DFT results

[DFT-PBEsol] Mg2Ir5GaB2 (P4/mbm): electronic DOS in a window of about ±0.4 eV centered on the Fermi energy = 0.304 states/eV per atom
[r2SCAN+SOC] orthorhombic RbK2I3 (No. 71), cesium atom occupying a potassium lattice site, 1 in 10 (remark: doubtful: it includes the strain energy of another functional's geometry): substitution energy = -0.07 eV
[DFT-PBEsol] tetragonal Ti2CrRh (No. 123): electronic DOS in a window of about ±0.4 eV centered on the Fermi energy = 0.803 states/eV per atom
[BEEF-vdW] layered LiNbO2, nickel atom occupying a niobium lattice site, 1 in 8: substitution energy = 4.40 eV
[r2SCAN+SOC] monoclinic SrCa2Zn2 (No. 12): electronic DOS in a window of about ±0.4 eV centered on the Fermi energy = 0.804 states/eV per atom
[PET-OMat-S+D3(BJ) (machine-learned potential)] Sr4N2BrI (R-3m), neutral Sr interstitial, 32-atom cell, from the pure elements: E_f = 4.45 eV
[hybrid DFT (HSE06)] orthorhombic Tl2PdClBr3 (No. 38): calculated smallest direct gap = 2.532 eV
[hybrid DFT (HSE06)] tetragonal Nb3Au(110) surface (No. 123), 4.8 Å film: calculated E_gap = 0.00 eV [lab value: bulk Nb3Au (phase not stated): band gap 0 eV (a metal, no gap)]